Within r2SCAN+rVV10, a single Mo adatom on monolayer h-BN is found to have a distance to the nearest B atom (at the easiest hop's saddle) of 3.07 Å, a height above the clean surface's outermost atom (at the easiest hop's saddle) of 3.02 Å, a Bader charge (at the easiest hop's saddle) of 0.07 e and a magnitude of its Hirshfeld spin moment (at the easiest hop's saddle) of 5.71 μB.